Simulation summary

Within transition-state theory on r2SCAN+rVV10, the reaction Si-H + HBr → Si-Br + H2 of one molecule with one Si-H bond in Si₃₆N₂₂C₂₈H₅₄ model of a-SiCN:H at 39 at% H (local environment of one 1.5 Å bond selected for an energetically low transition state: target Si linked to 1 H, 1 N and 2 C, outgoing H to 1 Si) (remark: not checked against measurements; the glass is a bond-switching model; the highest of 2 saddles; no tunnelling or back reaction) is found to have a log10 of the frequency factor in s⁻¹ at 900 °C, zero-point term included of 13.6.